Simulation summary

Task: estimate the LC-ωPBE-D3(BJ)/SMD//B3LYP-D4 result for the aqueous cleavage of the Si-O bond of Si(CH3)(OH)2-OSiH3 (a cluster model of a low-k organosilicate) by HO2⁻ (keeping its O-O bond) (3 further explicit waters, etchant at 1 mol/L, associative path) (remark: this method missed its lab check).
Answer: Gibbs free energy of the reactant complex relative to the separated reactants at 25 °C -8.9 kJ/mol, relative Gibbs energy of TS1 (Si-O formation, 25 °C, separated reactants taken as zero) 36.2 kJ/mol, relative Gibbs energy of the intermediate adduct (25 °C, separated reactants taken as zero) 25.8 kJ/mol, ΔG of TS2 vs. separated reactants (Si–O cleavage, 25 °C) 56.9 kJ/mol and relative free energy of the product complex (PC) at 25 °C, with the sum of the isolated reactants set to zero 11.7 kJ/mol

Task: estimate the optB88-vdW//rev-vdW-DF2 result for the reaction MoO2Br2* + Si* → MoO2Br* + SiBr* on Mo(110) precovered with 10.7 Si per nm² (1.12 nm² cell) (remark: the same calculation in rev-vdW-DF2 missed its lab check on clean surfaces' barriers; the surface itself rearranges; only an estimate, as no saddle converged).
Answer: change in apparent activation energy relative to the clean surface, both measured from the gas phase 2.77 eV

Task: estimate the RPBE//rev-vdW-DF2 result for cyclo[CH₂CH₂CH₂CH₂CH₂CH₂CHCH]_ads → cyclo[CH₂CH₂CH₂CHCH₂CH₂CHCH]_ads + H_ads at the copper (111) surface (remark: not checked against measurements).
Answer: ΔEr (each adsorbed species calculated separately) 1.60 eV

Q: What does transition-state theory on r2SCAN+rVV10 give for MoF6 adsorbed on clean TiC(100) (1.21 nm² cell) (remark: not checked against measurements)?
A: The molecular desorption activation energy from the local Arrhenius slope at 250 °C is 2.86 eV, the log10 of the desorption prefactor of the molecularly adsorbed species in s⁻¹ at 250 °C is 18.3, the lg(k_des/s⁻¹), molecular desorption, T = 150 °C is -15.7, the lg(k_des/s⁻¹), molecular desorption, T = 250 °C is -9.2, the lg(k_des/s⁻¹), molecular desorption, T = 350 °C is -4.8 and the lg(k_des/s⁻¹), molecular desorption, T = 450 °C is -1.6.

Task: estimate the DFT-PBEsol result for polar orthorhombic (Pca21) HfO₂ ((111) film at -1% biaxial strain, lowest unconstrained path found for polarization reversal in 32 formula units) (remark: not checked against measurements).
Answer: transition-state energy for polarization switching, relative to the initial polar state 38.9 meV per formula unit

Task: estimate the HSE06 ΔSCF on r2SCAN+rVV10 geometries result for a C atom (bonded to 3 H and In; one of 3 alike) of intact adsorbed InMe3 on amorphous Al₂O₃ with 7.2 OH groups/nm² (coverage 0.90 per nm²) (remark: not checked against measurements; one small patch, and a learned potential made the glass; the surface is metastable, as it has a lower form; at best metastable, as a reacted form is lower; a bond of the surface opens).
Answer: C 1s binding energy shift with respect to C bound to 3 H and one In in gaseous trimethylindium -1.44 eV

Q: What does r2SCAN+rVV10 give for the reaction Mo(NMe2)4 → Mo(NMe2)3* + NMe2* (Mo(NMe2)4 = tetrakis(dimethylamido)molybdenum) on clean Ru(0001) surface (1.01 nm² cell) (remark: this method missed its lab check on barriers; a structure isn't fully relaxed; crowded by its periodic images; the path was followed in a higher electronic state)?
A: The activation energy from the adsorbed state is 0.33 eV and the ETS relative to the separated reactants is -4.07 eV.

Q: What does RPBE//rev-vdW-DF2 give for [Al(CH₃CH(CH₂)CH₃)2(acac)](ad) → [Al(CH₃CH(CH₂)CH₃)(acac)](ad) + CH₃CH(CH₂)CH₃(ad) on NiAl(110) (Al/Ni termination) (acac: acetylacetonate)?
A: The transition-state energy referenced to the vapor-phase reactant is 2.04 eV.

Task: estimate the r2SCAN+rVV10 result for a rearranged form of amorphous InGaZnO4 with OH, after replacing 6.9 OH per nm² by Br (1.16 nm² cell) (remark: a rebuilt layer, which a real surface needn't reach; one patch of a glass that a learned potential made).
Answer: mean QTAIM (Bader) atomic charge in the starting surface, surface In subsequently bonded to 3 added Br 1.98 e, mean QTAIM (Bader) atomic charge of surface In in the modified surface, 3 added Br attached 1.73 e, dbb(In–O), mean over intact back bonds, before modification, surface In bonded to 3 added Br 2.195 Å and ⟨d(In–O)⟩ of the intact back bonds after modification for surface In bonded to 3 of the added Br atoms 2.172 Å

Q: What does HSE06+rVV10 on r2SCAN+rVV10 geometries give for one platinum atom on an unsupported 1H-WSe₂ monolayer with a pair of selenium vacancies stacked directly above one another in the two faces (remark: not checked against measurements; the saddle is unconfirmed; assumes that the spin changes freely; leaving the opening costs more)?
A: The Eb for penetration through the sheet, from the landing site is 2.12 eV.

Q: What does LAK with a full core hole on r2SCAN geometries give for an O atom (neighbours In at 2.02 Å (which has 5 O), In at 2.04 Å (5 O), In at 2.15 Å (4 O); 3.19 Å from the defect) at an O vacancy (charge 0; the missing O was bonded to 2 In and 1 Ga; nearest metals In at 1.7 Å, In at 1.8 Å, Ga at 2.2 Å, In at 3.6 Å and Zn at 3.8 Å) in amorphous In-Ga-Zn oxide (In:Ga:Zn = 10:1:1) (1 eV broadening, energy scale calibrated to ZnO's measured peak) (remark: such values missed their lab check; a learned potential made the glass; it may ionize in a larger cell)?
A: The X-ray absorption onset E_onset at the O K edge (0.25 Mb criterion) is 531.22 eV, the centroid energy of the O K-edge absorption spectrum between 528 and 548 eV is 538.44 eV, the 1st peak energy in O K-XANES (of 4 peaks) is 533.6 eV, the hν at the 2nd of 4 O K-edge absorption maxima is 538.0 eV, the energy of the 3rd of 4 absorption maxima at the oxygen K edge is 539.8 eV and the O K-edge NEXAFS peak position (4th of 4) is 546.1 eV.

Q: What does HSE06 ΔSCF on r2SCAN+rVV10 geometries give for a C atom (bonded to 3 H and O; one of 4 alike) of intact adsorbed Ti(OMe)4 on amorphous SiO₂ with 4.1 OH groups/nm² (coverage 0.69 per nm²) (remark: not checked against measurements; one small patch, and a learned potential made the glass; the surface is metastable, as it has a lower form)?
A: The core-level C 1s binding-energy shift (relative to C bonded to 3 H and O in gaseous Ti(OMe)4) is 0.18 eV.

Q: What does ωB97M-V//ωB97X-D3(BJ) give for CuS⁺ → S⁺ + Cu (gas phase) (remark: not checked against measurements)?
A: The fragmentation energy at 0 K is 4.76 eV.

Task: estimate the DFT-HSE06 result for an As atom occupying a F lattice site in α-aluminum fluoride in R-3c, rhombohedral.
Answer: shortest As–Al separation, defect charge -2 2.28 Å and As dopant offset from the lattice site at q = -2 1.06 Å

Q: What does scalar-relativistic r2SCAN give for an isolated pair of neutral F and Y atoms (lowest electronic state found, positive if the Y end is positive)?
A: The μ at 1.6 Å separation is -0.17 D.

Task: estimate the optB88-vdW//rev-vdW-DF2 result for the reaction CH3CH2OH* + Cl* → CH3CH2O* + HCl* on Rh(111) (remark: the same calculation in rev-vdW-DF2 missed its lab check; a lower path, on which other bonds change too, may exist).
Answer: ΔE‡ from the separately adsorbed reactants 1.68 eV

Task: estimate the r2SCAN-D4//ωB97X-D3(BJ) result for YCl₃ + SiH₄ → Y(SiH₃)Cl₂ + HCl (silylation, gas phase) (remark: not checked against measurements).
Answer: H(products) − H(reactants) at 298 K 232.0 kJ/mol

Q: What does r2SCAN-D4//ωB97X-D3(BJ) give for dissociative electron attachment to gas-phase VBr₂ yielding VBr⁻ + Br (remark: not checked against measurements; a ground state's spin is unsure)?
A: The 0 K thermochemical threshold energy is 3.21 eV.

Task: estimate the LAK on r2SCAN geometries result for GaN:Ge (P6_3mc, N_Ge = 6.1×10²⁰ cm⁻³, substitutional on 1.39% of the N sublattice) (periodic array of neutral dopants, at the undoped r2SCAN lattice, no spin-orbit coupling) (remark: not checked against measurements).
Answer: ΔEV on doping (host-core aligned) -0.059 eV, unfolded weight at the valence band edge Ev 76 %, VBM weight on Ge 0.7 %, VBM exchange splitting ΔEex (minority − majority) 0.013 eV, ΔE_CBM (doped minus undoped, host cores aligned) 0.054 eV and Bloch spectral weight of the CB edge 96 %

Q: What does r2SCAN+rVV10 give for rutile TiO2 with 2 Ta for Ti and 2 N for O in 8 formula units (lowest arrangement found, stress-free, space group P1, the ideal rutile cell's axes a ≤ b) (remark: not checked against measurements; undoped rutile TiO2 comes out much too soft; includes local shifts around the defects)?
A: The avg. Ti polar shift ∥ a is 0.031 Å, the site-averaged Ti polar displacement δb is 0.019 Å and the mean Ti polar displacement ⟨uc⟩ is 0.048 Å.

Q: What does DFT-HSE06 give for hexagonal ZrIrSn in P-62m, hexagonal (r2SCAN structure)?
A: The a-axis ρ₀λ figure of merit in the constant-mean-free-path approximation is 441 ×10⁻¹⁶ Ω m², the ρ₀λ product along c (constant mean free path approximation) is 14.2 ×10⁻¹⁶ Ω m² and the ρλ product (constant mean free path, from the direction-averaged conductivity) is 40.2 ×10⁻¹⁶ Ω m².

Q: What does RPBE//r2SCAN+rVV10 give for the reaction Al (second layer) + Ge (top layer) → Al (top layer) + Ge (second layer) (direct exchange between the top two layers; the two bonded atoms swap places directly, with no adatom or vacancy to help) on clean Si(001)-(2×1) surface with Ge as the topmost atomic layer (2.36 nm² cell) (remark: not checked against measurements)?
A: The barrier height with respect to an intermediate is 0.93 eV and the activation energy for the back reaction is 1.44 eV.

Q: What does DFT-r2SCAN give for substitutional Ru on the Ni site in amorphous Ni₆₀Nb₄₀ (mean over sites) (remark: a learned potential made the glass)?
A: The Bader effective charge of Ru, positive for electron loss is -0.93 e, the Bader atomic volume of Ru is 17.5 Å3, the magnetic moment on Ru is 0.0 μ_B and the NN distance around Ru is 2.43 Å.

Q: What does r2SCAN+rVV10 give for N(O) substitutional point defect at the 180° domain wall with (010) wall plane in FE orthorhombic Pca2_1 ZrO₂ (with the tetragonal pattern reversed and the polar layers in register, which is locally Pbca, charge -1, defect at (0.25, 0.25, 0.25) of the non-polar parent's cell, 4-fold O site, one defect per 54 Å² of wall, wall moving with oxygen crossing the cation plane) (remark: not checked against measurements)?
A: The clean-wall barrier for an equal wall area is 0.656 eV.